DFT results

- gas-phase dissociation TiMe⁺ → Ti + CH3⁺: ωB97M-V//ωB97X-D3(BJ) (remark: not checked against measurements; a ground state's spin is unsure) dissociation energy at 0 K 5.58 eV
- SiCl(NH$_2$)$_2$⁺ formation from gaseous SiCl$_2$(NH$_2$)$_2$⁺ by neutral loss of Cl: ωB97M-V//ωB97X-D3(BJ) (remark: not checked against measurements) dissociation energy at 0 K 1.63 eV